Calculated properties

With r2SCAN on HSE06 geometries, we obtain for an O vacancy complexed with a Mg dopant on a Zr site in baddeleyite (zirconium dioxide) (charge -1, spin 1/2, on the O site with 3 Zr at a mean 2.09 Å, about C1 symmetry, nucleus: Zr with 6 O at 2.04 to 2.26 Å, with the most spin) a Voronoi spin population of the atom of 0.360 electrons.

With DD-PBE0 on HSE06 geometries, we obtain for an interstitial H atom complexed with an O dopant on an As site in zinc-blende gallium(III) arsenide (charge +1, spin 1/2, about Cs symmetry, nucleus: Ga with 4 As at 2.45 Å, 3.93 Å from the atom with the most spin, mean of 2 alike) (remark: this charge is never the stable one) a Voronoi spin population of the atom of 0.022 electrons.

With r2SCAN on HSE06 geometries, we obtain for a vanadium dopant on a Si site complexed with a Mg dopant on a Si site in 4H-silicon carbide [P6_3mc] (4H polytype, charge 0, spin 1/2, on the hexagonal site of Si and the quasi-cubic site of Si, about C1 symmetry, nucleus: Si with 4 C at 1.85 to 1.89 Å, 1.85 Å from the atom with the most spin, the higher in isotropic coupling's size of 2 such) a Voronoi spin population of the atom of 0.003 electrons.

Calculations on an O vacancy complexed with a Nb dopant on a Hf site in baddeleyite-type hafnia (charge -1, spin 1, on the O site with 4 Hf at a mean 2.20 Å, about C1 symmetry, nucleus: Hf with 7 O at 2.04 to 2.28 Å, 3.32 Å from the atom with the most spin) with DFT-HSE06 yield a Voronoi spin population of the atom of 0.005 electrons and a d contribution to the site's PAW-sphere spin magnetisation of 0.004 electrons.

Calculations on a Nb dopant on a Sn site complexed with an In dopant on a Sn site in rutile stannic oxide (charge +1, spin 1/2, about Cs symmetry, nucleus: Sn with 6 O at 2.05 to 2.11 Å, 4.9 Å from the atom with the most spin, mean of 2 alike) with DD-PBE0 on HSE06 geometries yield a Voronoi spin population of the atom of 0.000 electrons.

With PBEsol on HSE06 geometries, we obtain for an Au dopant on an In site in zinc-blende indium(III) phosphide (charge +1, spin 3/2, about Td symmetry, nucleus: In with 4 P at 2.55 to 2.59 Å, 4.14 Å from the atom with the most spin, mean of 12 alike) (remark: the ground state is unsure; a mean over unlike nuclei or directions; not a gapped ground state in this method) a Voronoi spin population of the atom of 0.015 electrons.

With r2SCAN on HSE06 geometries, we obtain for an O vacancy complexed with a B dopant on a Si site in zircon-type hafnium orthosilicate (charge 0, spin 1/2, about Cs symmetry, nucleus: Si with 4 O at 1.62 to 1.63 Å, 3.6 Å from the atom with the most spin) a Voronoi spin population of the atom of 0.003 electrons.

With DFT-HSE06, we obtain for W on Hf's site next to Y on Zr's site in HfZrO4 [Pc] (polar orthorhombic phase, Hf and Zr in alternate (001) planes, charge -1, spin 1, about C1 symmetry, nucleus: Hf with 7 O at 2.05 to 2.24 Å, 3.52 Å from the atom with the most spin) a Voronoi spin population of the atom of 0.003 electrons and a d contribution to the site's PAW-sphere spin magnetisation of 0.002 electrons.

With r2SCAN on HSE06 geometries, we obtain for Au at a substitutional site in diamond (carbon) (charge -1, spin 1, about C3v symmetry, nucleus: C with 3 C at 1.48 to 1.49 Å and 1 Au at 1.89 Å, 1.89 Å from the atom with the most spin) a Voronoi spin population of the atom of 0.006 electrons.

Calculations on Ag on Zn's site next to a vacancy of Zn in wurtzite ZnO [P63mc] (charge 0, spin 1/2, about Cs symmetry, nucleus: Zn with 4 O at 1.96 to 1.98 Å, 4.39 Å from the atom with the most spin, mean of 2 alike) with DD-PBE0 on HSE06 geometries yield a Voronoi spin population of the atom of 0.001 electrons.

With DFT-HSE06, we obtain for a Hf dopant on an Al site complexed with a C dopant on a N site in wurtzite aluminum nitride [P6_3mc] (charge -1, spin 1/2, about Cs symmetry, nucleus: Al with 4 N at 1.85 to 1.90 Å, 5.32 Å from the atom with the most spin, mean of 2 alike) a Voronoi spin population of the atom of 0.007 electrons, a spin-up minus spin-down s occupation in the atom's PAW sphere of 0.003 electrons, a p contribution to the site's PAW-sphere spin magnetisation of 0.002 electrons and a d contribution to the site's PAW-sphere spin magnetisation of 0.001 electrons.

With DFT-HSE06, we obtain for an interstitial O atom complexed with Te at a substitutional site in c-silicon (charge +1, spin 1/2, about Cs symmetry, nucleus: Si with 3 Si at 2.33 to 2.34 Å and 1 Te at 2.58 Å, 4.44 Å from the atom with the most spin) (remark: probably depends on the cell's size) a Voronoi spin population of the atom of 0.068 electrons, a spin-up minus spin-down s occupation in the atom's PAW sphere of 0.001 electrons, a p contribution to the site's PAW-sphere spin magnetisation of 0.021 electrons and a d contribution to the site's PAW-sphere spin magnetisation of 0.001 electrons.

With DFT-HSE06, we obtain for Zr on La's site next to a vacancy of O in hexagonal La2O3 [P-3m1] (charge +2, spin 1/2, on the O site with 4 La at a mean 2.39 Å, about C3v symmetry, nucleus: La with 7 O at 2.35 to 2.79 Å, 3.72 Å from the atom with the most spin) a Voronoi spin population of the atom of 0.030 electrons, a spin-up minus spin-down s occupation in the atom's PAW sphere of 0.001 electrons, a p contribution to the site's PAW-sphere spin magnetisation of 0.001 electrons, a d contribution to the site's PAW-sphere spin magnetisation of 0.006 electrons and an atomic f spin population ρf (PAW sphere) of 0.004 electrons.

With PBEsol on HSE06 geometries, we obtain for a Te dopant on a P site complexed with a Si dopant on a Ga site in zinc-blende gallium(III) phosphide [F-43m] (charge +1, spin 1/2, about C3v symmetry, nucleus: Ga with 4 P at 2.36 to 2.37 Å, 7.74 Å from the atom with the most spin, mean of 6 alike) (remark: this charge is never the stable one) a Voronoi spin population of the atom of 0.004 electrons.

With r2SCAN on HSE06 geometries, we obtain for N on O's site next to Sn on In's site in bixbyite In2O3 [Ia-3] (charge +1, spin 1/2, on the In site with 6 O at a mean 2.18 Å, about C1 symmetry, nucleus: Sn with 5 O at 2.07 to 2.11 Å and 1 N at 2.12 Å, part of the defect, 2.12 Å from the atom with the most spin) a Voronoi spin population of the atom of -0.007 electrons.

Calculations on a Ni dopant on a Si site in zinc-blende Si0.5Ge0.5 [F-43m] (an ordered alloy, charge +1, spin 1/2, about C3v symmetry, nucleus: Si with 4 Ge at 2.39 to 2.41 Å, 3.94 Å from the atom with the most spin, mean of 3 alike) with DFT-HSE06 (remark: sensitive to the k-mesh) yield a Voronoi spin population of the atom of 0.030 electrons, a spin-up minus spin-down s occupation in the atom's PAW sphere of 0.002 electrons, a p contribution to the site's PAW-sphere spin magnetisation of 0.011 electrons and a d contribution to the site's PAW-sphere spin magnetisation of 0.001 electrons.

Calculations on a Hf dopant on a Si site complexed with a B dopant on a Si site in alpha-quartz silicon dioxide (charge 0, spin 1/2, about C1 symmetry, nucleus: Si with 4 O at 1.60 to 1.62 Å, 3.35 Å from the atom with the most spin) with DFT-HSE06 yield a Voronoi spin population of the atom of 0.000 electrons.

Calculations on a Si antisite on the N site complexed with a Mg dopant on a Si site in β-silicon nitride (charge 0, spin 1/2, on the N site with 3 Si at a mean 1.73 Å, about Cs symmetry, nucleus: Si with 3 N at 1.87 to 1.99 Å, part of the defect, 4.6 Å from the atom with the most spin) with r2SCAN on HSE06 geometries yield a Voronoi spin population of the atom of 0.001 electrons.